Crystal  System  Theory  Remark  ⁹¹Zr nuclear quadrupole coupling constant (NQCC) [MHz]  Atomic spin population (Voronoi partitioning) [electrons]
baddeleyite (zirconia)  Mg_Zr–C_O complex, charge +1, spin 1/2, on the O site with 3 Zr at a mean 2.09 Å, about C1 symmetry, nucleus: Zr with 6 O at 2.02 to 2.33 Å and 1 C at 2.36 Å, 2.36 Å from the atom with the most spin  PBEsol on HSE06 geometries  this charge is never the stable one  34.2  0.099